We ran LDA on Li2KAgF4 (I-4) (remark: doubtful: it relaxed to a cell whose proportions differ from the given one's by over 8%) and found that its volume is 12.2 Å3/atom.
We ran PET-OMat-S (machine-learned potential) on a (001) slab of Li2MnCoAs2 (P-4m2) (6.2-Å-thick slab) and found that its surface energy σ is 0.29 J m-2.
When a (001) slab of B1 hafnium mononitride (11.2-Å-thick slab) is calculated with PBEsol, the average distance from each atom to its closest neighbor is 2.207 angstrom, the vertical distance between the film's topmost and bottommost nuclei is 9.154 angstrom and the shortest interatomic distance is 2.148 angstrom.
When a substitutional B impurity at the C site in Nb2W3C2N3 (P-6m2) (substitution level 1/8) is calculated with PBE, the electronic DOS in a window of about ±0.4 eV centered on the Fermi energy is 0.291 states/eV per atom.
We ran PBE on the (110) surface of ScInN2 (P4/mmm) (11.5 Å film) and found that its surface energy σ is 0.87 J m-2.
We ran PBE on PtGe4 (P4/nbm) and found that its electronic DOS in a window of about ±0.2 eV centered on the Fermi energy is 0.389 states/eV per atom.
We ran r2SCAN on K4HgAsP (R3m) and found that its volume is 36.9 Å3/atom.
We ran PBE on a (110) slab of rocksalt indium(II) selenide (6.3-Å-thick slab) (remark: doubtful) and found that its electronic DOS in a window of about ±0.2 eV centered on the Fermi energy is 0.379 states/eV per atom.
We ran r2SCAN on MgCuO2 (Amm2) and found that its electronic DOS in a window of about ±0.4 eV centered on the Fermi energy is 0.354 states/eV per atom.
When a substitutional P impurity at the O site (site 1 of 6) in LaGd3O6 (Pm) (substitution level 1/18) is calculated with r2SCAN (remark: doubtful: it includes the strain energy of another functional's geometry), the substitution energy is 5.93 eV.
When a neutral Ni-site vacancy (site 2 of 4) in ordered Ni2Ge0.5Si0.5 (Pmn21) (24 atoms per supercell, pure elements as reference) is calculated with PBEsol, the energy of formation is 1.09 eV.
When a (11-20) slab of GaAlAsSb (P3m1) (4.2-Å-thick slab) is calculated with HSE06@PBE, the theoretical E_gap is 2.23 eV.
When a (100) slab of FeNi4 (C2/m) (3.6-Å-thick slab) is calculated with PBE, the surface energy σ is 2.28 J m-2.
We ran PW91 on a (010) slab of CoNiGeSi (Pmn21) (5.3-Å-thick slab) and found that its electronic DOS in a window of about ±0.2 eV centered on the Fermi energy is 1.031 states/eV per atom.
We ran HSEsol on an atomically thin sheet of Sc3SbAs2Se3Te6 (remark: doubtful) and found that its valence band maximum below the vacuum level is 6.22 eV.
When In2AlGaZn2O8 (R3m) is calculated with r2SCAN, the directionally averaged hole effective mass (harmonic mean) is 1.531 m0.
We ran PBE+D3(BJ) on an atomically thin sheet of GaTeCl (Pnnm) (3-layer-thick film) and found that its valence band maximum below the vacuum level is 6.52 eV.
When the (001) surface of Al (Fm-3m) is measured, the work function is 4.41 eV (fcc, (001) face). We ran LDA on a (001) slab of α-aluminium (4.0-Å-thick slab) and found that its work function Φ is 4.60 eV.
We ran LDA on ordered Hf0.5Zr0.5O2 (Pc) and found that its volume is 10.8 Å3/atom.
We ran r2SCAN on a substitutional P impurity at the C site in HfNbCN (P4/mmm) (dopant: P, 25%) and found that its electronic DOS in a window of about ±0.4 eV centered on the Fermi energy is 0.267 states/eV per atom.
We ran PBE on a (11-20) slab of CaGa2P2 (P63/mmc) (5.8-Å-thick slab) and found that its surface energy σ is 0.89 J m-2.
We ran PBE on a (11-20) slab of BePdF6 (R-3) (4.8-Å-thick slab) and found that its conduction band minimum below the vacuum level is 8.70 eV.
In the lab, HfO2 (phase not stated) shows an electron affinity of 2.5 eV. We ran LDA on a (001) slab of monoclinic hafnium dioxide (P21/c) (10.3-Å-thick slab) and found that its conduction band minimum below the vacuum level is 3.90 eV.
We ran LDA on PdCoIr2Si8 (Cmmm) and found that its volume is 14.4 Å3/atom.